Computed values

## β-Si<sub>3</sub>N<sub>4</sub>, Pt at an interstitial site
r2SCAN with HSE06 band edges results
remark: a lower state may be missing; a further charge may be stable
maximum stable charge state: 2 e
minimum stable charge state: -2 e

## gas-phase reaction Hf(NiPr2)(OMe)3 → Hf(NHiPr)(OMe)3 + propene
PBE0-D3(BJ) results
remark: not checked against measurements
ΔH^‡(298 K), single step: 275.2 kJ/mol
S<sub>TS</sub> − S<sub>reactants</sub> at 298 K and 1 bar, single step: -1 J/(mol K)

## sinoite (Si<sub>2</sub>N<sub>2</sub>O), Cu at the Si position, charge +1, spin 2, about C1 symmetry, nucleus: Si with 1 O at 1.61 Å and 3 N at 1.70 to 1.76 Å, 3.0 Å from the atom with the most spin
PBEsol on HSE06 geometries results
Voronoi spin population of the atom: 0.004 electrons

## theta-Al<sub>2</sub>O<sub>3</sub>, Ge at an interstitial site, at the lowest point of the migration energy curve
PBEsol results
remark: not checked against measurements
P<sub>min</sub> (q = 0), lowest principal value of the elastic dipole tensor P<sub>ij</sub> (P > 0 for expansion): 11.6 eV
middle principal value of the elastic dipole tensor P<sub>ij</sub> at q = 0 (positive = expands the crystal): 24.2 eV
largest principal value of the elastic dipole tensor in charge state 0 (positive for lattice expansion): 43.4 eV

## Zr at the Σ7 (321)[-111] symmetric tilt grain boundary in bcc Mo, one solute atom per 0.93 nm²
r2SCAN results
remark: not checked against measurements
ΔE<sub>seg</sub>,FS from substitutional bulk Mo, solute in as-cleaved position, negative if bound: -0.94 eV

## dissociative ionization of gaseous SCl<sub>2</sub> into SCl + Cl⁺ + 2 e⁻ by electron impact
r2SCAN-D4//ωB97X-D3(BJ) results
remark: not checked against measurements
thermodynamic energy threshold E<sub>thr</sub> at 0 K: 15.62 eV

## gaseous InCl2(OtBu)⁻, doublet, anion of: (tert-butoxo)dichloroindium
ωB97X-D3(BJ) results
q<sub>Hirshfeld</sub>(In): 0.31 e
Hirshfeld charge on each Cl atom: -0.42 e
OtBu Hirshfeld charge: -0.49 e
unpaired spin population on indium from Hirshfeld analysis: 0.72
Hirshfeld atomic spin population of each Cl: 0.10
Hirshfeld ρ<sub>spin</sub>(OtBu): 0.08

## gas-phase reaction BiH2(OSiMe3) → BiH + SiMe3(OH)
ωB97M(2)//PBE0-D3(BJ) results
remark: not checked against measurements; the products need a change of spin
ΔH^‡(298 K), single step: 157.0 kJ/mol

## cyclo[CH2CHCHCHCHCH] adsorbed on Ru(0001) precovered with 9.8 O per nm², surface cell area 1.02 nm²
rev-vdW-DF2 results
remark: this method missed its lab check on clean surfaces; an adsorbed state may be short-lived
formation energy relative to CH<sub>4</sub>(g) and H<sub>2</sub>(g): 5.00 eV
change in adsorbate binding energy from the clean surface (positive = weakened, negative = strengthened): 1.08 eV

## solid Zn(tmeda)(C3H9SSi)2 (C3H9SSi has SMILES C[Si](C)(C)[S-]), molecular crystal, space group C2/c, 6 formula units per primitive cell, an ordered model of a disordered crystal
rev-vdW-DF2 results
dens.: 1.258 g/cc
unit cell dimension along the unique axis: 14.178 Å

## parallel bilayer of WS2 on MoS2 midway between AbA BcB and AbA CaC stacking, sites labeled bottom to top, uppercase for anions, layers strained to the same lattice parameter, carriers induced equally by top and bottom gates, Fermi-Dirac occupations at 300 K, frozen geometry
LDA results
remark: not checked against measurements
electronic free energy vs. AbA BcB stacking (p = 3×10¹³ cm⁻²): 19.68 meV per unit cell
electronic free energy vs. AbA BcB stacking (p = 1×10¹³ cm⁻²): 18.49 meV per unit cell
electronic free energy vs. AbA BcB stacking (p = 0.3×10¹³ cm⁻²): 17.99 meV per unit cell
electronic free energy relative to AbA BcB stacking with no carriers: 17.76 meV per unit cell
electronic free energy relative to AbA BcB stacking at an electron density of 0.3×10¹³ cm⁻²: 17.83 meV per unit cell
electronic free energy relative to AbA BcB stacking at an electron density of 1×10¹³ cm⁻²: 17.96 meV per unit cell

## amorphous 3:2:1 indium-gallium-zinc oxide, Ga atom (bonded to 5 O; to 6 O without the defect; 2.34 Å from the defect) at an O vacancy holding one H (charge -1; as H on metal; the missing O was bonded to 2 In and 2 Ga; nearest metals In at 2.0 Å, In at 2.3 Å, Ga at 2.3 Å, Ga at 2.3 Å and In at 2.9 Å)
LAK on r2SCAN geometries results
remark: such values missed their lab check; a learned potential made the glass; it may ionize in a larger cell; metals trap two of the electrons, and in HSE06 such forms are almost never as stable as charge +1
NQCC C_Q for Ga-71: -8.6 MHz

## SiO<sub>2</sub> layer on the (001) surface of silicon, O atom (bonded to 2 Si at 1.61 to 1.62 Å with an angle of 131°; 3.4 Å from the defect's centre; 1.4 Å into the amorphous SiO2 from the interface) at a Si dangling bond (backed by three Si, a model of the Pb1 centre) (charge 0; spin moment 1 μB; 0.7 Å into the Si from the interface) in a stack
HSE06 ΔSCF results
remark: atoms' shifts narrowly missed their lab check; one small model of the interface; the mean of any spin-split line
O 1s BE shift vs. the same atom without the defect: -0.02 eV

## gaseous TiI4, name: titanium tetraiodide
B2GP-PLYP-D3(BJ)//ωB97X-D3(BJ) results
remark: not checked against measurements
IP_ad: 9.08 eV
adiabatic EA: 2.53 eV

## amorphous 2:1:2 indium-gallium-zinc oxide, O atom (bonded to 1 In, 1 Ga and 1 Zn; 2.95 Å from the defect) at interstitial H (charge -1; as H on metal; nearest metals Zn at 1.6 Å, In at 2.0 Å, Zn at 2.8 Å, Zn at 3.5 Å and Zn at 3.6 Å)
HSE06 on r2SCAN geometries results
remark: such values missed their lab check; a learned potential made the glass; usually not the lowest form at this charge
¹⁷O QCC (C_Q): 5.43 MHz

## the reaction BBB* → B2* + B* on Ir(111)
rev-vdW-DF2 results
remark: not checked against measurements
reaction energy with each species adsorbed separately: -0.12 eV

## an isolated pair of neutral He and Pb atoms, lowest electronic state found, spin-unrestricted
scalar-relativistic r2SCAN results
net number of unpaired electrons at 0.35 Å: 2
net number of unpaired electrons at 0.4 Å: 2
net number of unpaired electrons at 0.45 Å: 2
net number of unpaired electrons at 0.5 Å: 2
net number of unpaired electrons at 0.6 Å: 2
net number of unpaired electrons at 0.7 Å: 2

## non-crystalline RuO<sub>2</sub> skin on Ru(0001) carrying 3.8 OH groups per nm² (native oxide of ruthenium, modelled), reaction Ru(tmm)(CO)3 → Ru(tmm)(CO)2* + CO (Ru(tmm)(CO)3 = tricarbonyl(trimethylenemethane)ruthenium) at a full inhibitor layer of bis(dimethylamino)dimethylsilane (bound by SiMe2(NMe2)2 + H* → SiC4H12N* + C2H7N; 1.9 per nm²), 1.57 nm² supercell
rev-vdW-DF2//r2SCAN+rVV10 results
remark: not checked against measurements; its electronic state is in doubt; one patch of a glass that a learned potential made
reaction energy including product desorption, relative to the separated reactants: 1.41 eV

## Hf<sub>0.5</sub>Zr<sub>0.5</sub>O<sub>2</sub> in the monoclinic P21/c phase with cation-site fractions of 6.25% Y and 3.12% Ce and a compensating O-site vacancy fraction of 1.56%, unstressed, disorder represented by a single Zr<sub>15</sub>Hf<sub>14</sub>Y<sub>2</sub>CeO<sub>63</sub> quasirandom cell
HSE06 results
remark: not checked against measurements
average high-frequency dielectric constant ε<sub>∞</sub>: 4.35

## amorphous SiO<sub>2</sub> with an areal OH density of 4.1 groups/nm², reaction O-H* + O-BCl2* → (O)2BCl* + HCl (later ligand exchange; following O-H* + BCl3 → O-BCl2* + HCl; the grafted B is bonded to one O and one OH of the surface), 1.45 nm² surface cell
transition-state theory on rev-vdW-DF2//r2SCAN+rVV10 results
remark: r2SCAN+rVV10 missed its lab check on barriers; one patch of a glass that a learned potential made
log10 of the rate constant in s⁻¹ at 100 °C: 6.7
log10 of the rate constant in s⁻¹ at 200 °C: 8.0
log10 of the rate constant in s⁻¹ at 300 °C: 8.9
log10 of the rate constant in s⁻¹ at 400 °C: 9.5

## CH<sub>3</sub>CHO on the mixed aluminum/cobalt-terminated CoAl (110) surface
detailed balance with unit sticking on rev-vdW-DF2 results
remark: this method missed its lab check on binding energies
log10(k<sub>d</sub>/s⁻¹) for desorption at 200 °C: 2.1
log10(k<sub>d</sub>/s⁻¹) for desorption at 300 °C: 4.9
log10(k<sub>d</sub>/s⁻¹) for desorption at 400 °C: 6.8

## SiClCH₃ on Si-terminated tetragonal MoSi₂(112)
optB88-vdW//rev-vdW-DF2 results
remark: the same calculation in rev-vdW-DF2 missed its lab check
E<sub>form</sub> using CH<sub>4</sub>, SiH<sub>4</sub>, HCl and H<sub>2</sub> gases as references: -1.36 eV

## Rh in #225, W at a substitutional site
r2SCAN + defect scattering theory results
residual resistivity per atomic percent in the dilute limit: 2.22 μΩ cm per at.%

## a free-standing (010) film of 6 cation layers cut from polar orthorhombic (Pca21) ZrO2, polar axis c, with 2 × (O added as a peroxide) on each face per 27 Å² cell
one-shot HSE06 on r2SCAN+rVV10 orbitals and geometries results
remark: not checked against measurements; the k-mesh can miss a band edge
electron affinity from the bulk CBM, averaged over both surfaces: 4.45 eV

## diamond cubic Si, Hf at an interstitial site, charge +1, spin 3/2, about Td symmetry, nucleus: Si with 4 Si at 2.35 to 2.36 Å, 5.96 Å from the atom with the most spin, mean of 12 alike
HSE06 results
remark: the isotropic part lacks core polarization
A<sub>iso</sub>(²⁹Si): -3.95 MHz
A<sub>dip</sub>(²⁹Si) (A∥ = A<sub>iso</sub> + 2A_dip): -0.24 MHz

## InGaZnO<sub>4</sub> in a low-density amorphous state at 5.24 g/cm³, O atom (neighbours Ga at 1.86 Å (which has 3 O), Zn at 1.87 Å (4 O), In at 2.06 Å (6 O); 2.84 Å from the defect) at an O vacancy (charge 0; the missing O was bonded to 1 In, 1 Ga and 1 Zn; nearest metals Ga at 1.4 Å, Zn at 1.8 Å, In at 2.2 Å, Zn at 3.0 Å and In at 3.5 Å), 1 eV smearing, energy calibration from the experimental ZnO peak position
r2SCAN with a full core hole results
remark: such values missed their lab check; a learned potential made the glass
photon energy at which the O K-edge absorption cross section first reaches 0.25 Mb: 531.95 eV
E<sub>centroid</sub> (O K-edge XAS, 528–548 eV): 538.61 eV
energy position of peak 1 of 3 in the O K-edge X-ray absorption near-edge structure: 534.1 eV
position of the 2nd of 3 oxygen K-edge absorption peaks: 537.8 eV
O K-edge XANES peak position (peak 3 of 3): 539.3 eV

## threefold-coordinated Ga with a dangling bond, bonded to two As and one O, near the interface of Al<sub>2</sub>O<sub>3</sub> on the Ga-terminated GaAs(001) surface, 0.5 Å into the GaAs from interface 2, the lower cation-terminated (001) face of GaAs against Al2O3, total charge +1, reaction: Ga-H + H in a bond of the channel → bare Ga + H2
HISS results
remark: one path at one site in one model; the bonds that change differ from those named; not checked against measurements
saddle-point energy referenced to the lone neutral dangling bond, a free H<sub>2</sub> molecule and a hole at the GaAs VBM: 0.32 eV
final-state energy E<sub>FS</sub> measured from the separated neutral dangling bond, gas-phase H<sub>2</sub> and hole at the top of the GaAs valence band: -0.94 eV

## NbAs in #109, unsupported 0.59-nm-thick nanosheet with (001) faces, made, 4-atomic-layer slab, asymmetric termination, ordered Cl adsorption on the Nb-terminated top side at a coverage of 8.3 × 10¹⁴ atoms/cm²
r2SCAN results
Cl height above the topmost atom of the film: 1.86 Å
smallest Cl adatom–Nb nearest-neighbour separation: 2.55 Å

## alpha-GaN, Pt at an interstitial site, total magnetic moment 1 μB for q = +1 and 0 μB for q = 0
HISS results
remark: such values missed their lab check
reorganisation energy λ for q = +1, starting at the q = 0 equilibrium geometry: 0.65 eV
Huang-Rhys parameter for charge state +1, from the relaxed geometry of charge state 0: 30
effective phonon energy at charge +1, +1/0 configuration coordinate: 18 meV
reorganisation energy λ for q = 0, starting at the q = +1 equilibrium geometry: 0.94 eV
Huang-Rhys parameter for charge state 0, from the relaxed geometry of charge state +1: 31
effective phonon energy at charge 0, +1/0 configuration coordinate: 27 meV

## crystalline InGaZnO<sub>4</sub> (R3m) at a substitutional Nb doping level of 3.1×10²¹/cm³ (Ga-site fraction 25%), periodically doped crystal, Ga and Zn segregated by layer, neutral dopants in a C<sub>s</sub> configuration, cell held at the pristine r2SCAN size and shape, no spin-orbit interaction
HSE06 on r2SCAN geometries results
remark: not checked against measurements
calculated band gap E<sub>g</sub> of the undoped host: 2.996 eV

## TaMoN in #129
PBEsol results
remark: not checked against measurements; the lattice has imaginary phonons at 295 K in one or more functionals
ballistic conductance per unit area across the (001) plane: 0.241 ×10¹⁵ S/m²
ballistic conductance per unit area across the (100) plane: 0.768 ×10¹⁵ S/m²
ballistic conductance per unit area across the (110) plane: 0.674 ×10¹⁵ S/m²
ballistic conductance per unit area across the (101) plane: 0.717 ×10¹⁵ S/m²
ballistic conductance per unit area across the (111) plane: 0.656 ×10¹⁵ S/m²
orientation-averaged ballistic conductance per unit area: 0.594 ×10¹⁵ S/m²

## supported Mo_5 cluster on bare AlN(10-10), lowest-energy structure found, unreacted with the surface
PBEsol results
remark: the same calculation in r2SCAN+rVV10 missed its lab check; a larger cell may hold a lower, longer shape
binding energy per atom relative to isolated adatoms (positive = bound): 2.07 eV
single-atom removal energy, referenced to an isolated adatom on the surface: 2.86 eV
energy per atom above the bulk-metal reference: 2.11 eV
mean adsorption energy per atom relative to free atoms (positive = exothermic): 5.01 eV
E_3 + E_2 − E<sub>N</sub> (adsorbed clusters, N the total number of atoms): 2.37 eV